Calculated properties

According to r²SCAN, an O atom (bonded to 1 In and 3 Zn; 3.70 Å from the defect) at interstitial H (charge +1; as a hydroxyl; nearest metals Zn at 2.4 Å, Zn at 2.4 Å, In at 2.7 Å, In at 2.9 Å and Ga at 3.0 Å) in amorphous multicomponent oxide with In, Ga and Zn cations in a mole ratio of 3:1:1 (remark: not checked against measurements; a learned potential made the glass; without the cell's charged background, about 0.2 eV higher per unit of positive charge; with the core hole its sign may differ) has an O 1s BE shift (initial state only) vs. mean O BE of the defect-free film of 0.56 eV and an initial-state O 1s core-level binding energy shift relative to the same atom in the defect-free structure of 0.01 eV.

At the r²SCAN level, an O atom (bonded to 3 Ga; 3.97 Å from the defect) at interstitial H (charge +1; as a hydroxyl; nearest metals Ga at 2.4 Å, Ga at 2.4 Å, Ga at 3.0 Å, Ga at 3.1 Å and In at 3.4 Å) in amorphous In-Ga oxide (In:Ga = 1:2) (remark: not checked against measurements; a learned potential made the glass; without the cell's charged background, about 0.2 eV higher per unit of positive charge; with the core hole its sign may differ) shows an O 1s BE shift (initial state only) vs. mean O BE of the defect-free film of 0.04 eV and an initial-state O 1s core-level binding energy shift relative to the same atom in the defect-free structure of 0.14 eV.

At the r²SCAN level, an O atom (bonded to 1 Ga and 2 Zn; 3.21 Å from the defect) (the lower in shift of 2 such) at two interstitial H from a split H2 (charge 0; as one H on metal and a hydroxyl; the metals nearest to either H are Zn at 1.7 Å, Zn at 1.7 Å, Zn at 2.3 Å, Ga at 2.4 Å and Ga at 2.6 Å) in underdense amorphous InGaZnO4 of density 5.53 g/cm³ (remark: not checked against measurements; a learned potential made the glass; with the core hole its sign may differ) shows an O 1s BE shift (initial state only) vs. mean O BE of the defect-free film of -0.29 eV and an initial-state O 1s core-level binding energy shift relative to the same atom in the defect-free structure of 0.31 eV.

According to r²SCAN, an O atom (bonded to 4 In; 2.58 Å from the defect) at an O vacancy holding one H (charge +1; as H on metal; the missing O was bonded to 4 In; nearest metals In at 1.9 Å, In at 2.3 Å, In at 2.6 Å, In at 2.8 Å and In at 3.3 Å) in amorphous In-Ga mixed oxide with a molar In-to-Ga ratio of 3:1 (remark: not checked against measurements; a learned potential made the glass; without the cell's charged background, about 0.2 eV higher per unit of positive charge; with the core hole its sign may differ) has an O 1s BE shift (initial state only) vs. mean O BE of the defect-free film of 0.45 eV and an initial-state O 1s core-level binding energy shift relative to the same atom in the defect-free structure of 0.09 eV.